{"formula": "Cd2Mg6S5Te3", "sg": "P3m1, No. 156", "case": "+1% biaxial strain in the (0001) plane, other dimensions held", "xc": "r²SCAN", "directional harmonic mean hole mass ⟨1/mh*⟩⁻¹ [m_e]": 0.386, "strain energy Es [meV per atom]": 1.704, "mean in-plane stress (negative in compression) [GPa]": 1.089}
{"formula": "lanthanum nickel titanium oxide La2NiTiO6", "sg": "R-3, No. 148", "xc": "r²SCAN+rVV10", "remark": "not the ground state", "magnetic moment per atom [μ_B/atom]": 0.20}
{"formula": "intermetallic Mg2LuAu2Ga2", "sg": "R-3m, No. 166", "xc": "EV93", "calculated E_gap [eV]": 0.00}
{"formula": "BaHNSr", "sg": "Cm, No. 8", "case": "+2% biaxial strain in the (010) plane, other dimensions held", "xc": "HSE06@PBE", "calculated E_gap [eV]": 2.81}
{"formula": "magnesium gallium oxide Mg3Ga2O6", "sg": "R3m, No. 160", "xc": "r²SCAN", "V/N [Å³/atom]": 11.0}
{"formula": "yttrium nickel boride YNi2B2", "sg": "Fddd, No. 70", "xc": "PBEsol", "ΔEf [eV atom⁻¹]": -0.46}
{"formula": "intermetallic CaPdNi", "sg": "Imma, No. 74", "xc": "PBEsol+DMFT", "calculated E_gap [eV]": 0.00}
{"formula": "B3Ga2N3P2", "sg": "I-4m2, No. 119", "case": "at 3 GPa", "xc": "r²SCAN", "remark": "doubtful: it relaxed to a cell whose proportions differ from the given one's by over 8%", "electronic DOS in a window of about ±0.2 eV centered on the Fermi energy [states/eV per atom]": 0.269}
{"formula": "CGeSn", "sg": "Ima2, No. 46", "case": "at 9 GPa", "xc": "WC", "V/N [Å³/atom]": 16.5}
{"formula": "MnFe7", "sg": "I4/mmm", "xc": "PET-OMat-S (machine-learned potential)", "single-crystal elastic constant C44 [GPa]": 104.4, "Poisson's ratio (Voigt–Reuss–Hill average)": 0.265, "vL (polycrystal) [km s⁻¹]": 5.601, "vt (polycrystal) [km s⁻¹]": 3.169, "Debye temperature (elastic) [K]": 467.5}
{"formula": "Sc2S2Se", "sg": "R-3m", "xc": "rMS-RPBEl", "directional harmonic mean hole mass ⟨1/mh*⟩⁻¹ [m_e]": 0.959}
{"formula": "intermetallic Cd2YPt", "sg": "Cmcm, No. 63", "xc": "r²SCAN+SOC", "ΔEf [eV atom⁻¹]": -0.70}
{"formula": "nickel zinc silicide Ni2ZnSi2", "sg": "C2/m, No. 12", "xc": "PBEsol", "electronic DOS in a window of about ±0.2 eV centered on the Fermi energy [states/eV per atom]": 0.323, "G_Hill [GPa]": 51.20, "Hill-averaged Young's modulus [GPa]": 137.0, "Poisson's ratio (Voigt–Reuss–Hill average)": 0.338, "vL (polycrystal) [km s⁻¹]": 5.958, "vt (polycrystal) [km s⁻¹]": 2.946}
{"formula": "MnCo5Zn6", "sg": "Cmmm", "xc": "optPBE-vdW", "magnetic moment per atom [μ_B/atom]": 0.46}
{"formula": "C28H22O2S4", "sg": "P2_1/c, No. 14", "xc": "HSE06+D3(BJ)", "calculated E_gap [eV]": 1.69}
{"formula": "Ca4BiTe2Br", "sg": "Cccm", "xc": "vdW-DF-cx", "remark": "doubtful: it includes the strain energy of another functional's geometry", "ΔEf [eV atom⁻¹]": -1.63}
{"formula": "Be4CdS2Se3", "sg": "Imm2, No. 44", "xc": "r²SCAN+rVV10", "remark": "doubtful", "effective mass of electrons [m_e]": 0.43}
{"formula": "lead oxide PbO", "sg": "Fm-3m, No. 225", "case": "on the lattice of BaO", "xc": "r²SCAN", "G_Hill [GPa]": 22.13, "Hill-averaged Young's modulus [GPa]": 55.74, "single-crystal elastic constant C11 [GPa]": 53.00, "single-crystal elastic constant C12 [GPa]": 31.47, "single-crystal elastic constant C44 [GPa]": 35.70}
{"formula": "SSb2Sr4", "sg": "I4/mmm, No. 139", "xc": "HSE06", "V/N [Å³/atom]": 36.8}
{"formula": "La2CdS4", "sg": "Fd-3m", "xc": "PBEsol", "remark": "without LO-TO splitting", "ω_max(Γ) [1/cm]": 300}
{"formula": "rubidium ruthenium fluoride RbRuF6", "sg": "R-3m, No. 166", "xc": "PBEsol", "remark": "doubtful: two programs disagree under PBEsol", "Poisson's ratio (Voigt–Reuss–Hill average)": 0.299, "vt (polycrystal) [km s⁻¹]": 1.427, "Debye temperature (elastic) [K]": 186.8}
{"formula": "Br2IK", "sg": "R-3m, No. 166", "xc": "PBEsol+D3", "frequency of the lowest Γ-point optical mode (negative values denote imaginary frequencies) [1/cm]": 66.05}
{"formula": "PdNS2F6", "sg": "Cmmm", "xc": "SOGGA", "electronic DOS in a window of about ±0.2 eV centered on the Fermi energy [states/eV per atom]": 0.387}
{"formula": "Ba2GeO4", "sg": "Ama2, No. 40", "xc": "MACE-MPA-0 (machine-learned potential)", "bulk modulus B0 [GPa]": 61}